Computed values

Al3InSbAs3 (P3m1, No. 156), with the lattice vectors of GaAl3SbAs3; r2SCAN; single-crystal elastic constant C33 161.3 GPa; single-crystal elastic constant C44 28.08 GPa; isotropic Poisson ratio (VRH) 0.309; polycrystalline longitudinal sound velocity 5.296 km s⁻¹; isotropic aggregate VS 2.784 km s⁻¹; Debye temperature from elastic constants 319.3 K
Cd3Hg2S3Se2 (Imm2, No. 44); r2SCAN; calculated minimum direct band gap 0.528 eV
Sn2LaCsO6 (P4/mmm, No. 123), under uniaxial strain of -1.5% in the [001] direction, other dimensions fixed; SevenNet-0 (machine-learned potential); energy difference ΔE with respect to the unstrained lattice 2.629 meV/atom; tension-positive uniaxial stress -4.009 GPa
Ag3Zn (Pm-3m, No. 221); r2SCAN; DOS within ~0.2 eV of EF 0.258 states/eV per atom; average Fermi velocity 12.45 10⁵ m/s; Voigt–Reuss–Hill shear modulus 29.39 GPa; VRH-averaged elastic modulus E 80.60 GPa; single-crystal elastic constant C11 123.6 GPa; single-crystal elastic constant C12 94.56 GPa
Bi2Au2Ba (P2_1/m, No. 11); r2SCAN; DOS within ~0.2 eV of EF 0.317 states/eV per atom
Pt3TeSe3S2 (Cm, No. 8), (010) plane strained biaxially by -4.5%; LDA; calculated VBM–CBM gap 0.0 eV
Cr4W4Ta (I4/mmm, No. 139), external pressure of 9 GPa; PBEsol; volume 14 Å³/atom
PdSiSe (Pca2_1, No. 29); PBEsol; Voigt–Reuss–Hill shear modulus 60.47 GPa; VRH-averaged elastic modulus E 156.4 GPa; isotropic Poisson ratio (VRH) 0.293; polycrystalline longitudinal sound velocity 5.513 km s⁻¹; isotropic aggregate VS 2.982 km s⁻¹; Debye temperature from elastic constants 382.6 K
PdMnN2 (I-42d, No. 122), uniaxial strain ε = -1.2% along [100]; PBEsol; DOS within ~0.2 eV of EF 0.724 states/eV per atom; energy difference ΔE with respect to the unstrained lattice 0.149 meV/atom; tension-positive uniaxial stress -0.708 GPa
Mo3Rh2Cu3 (R32); MS1; E_f 0.2 eV atom⁻¹
Pt9MnY2 (I4/mmm, No. 139); PBEsol (remark: not the ground state); mass density 17.12 g/cc; average nearest-neighbor distance ⟨dNN⟩ 2.791 Å; a 5.676 Å; c 23.94 Å; mean bond length between the Y site and its 12 nearest neighbours 2.847 Å
N (P-1, No. 2), under uniaxial strain of +1.5% in the [010] direction, other dimensions fixed; rev-vdW-DF2; me* 1.37 m0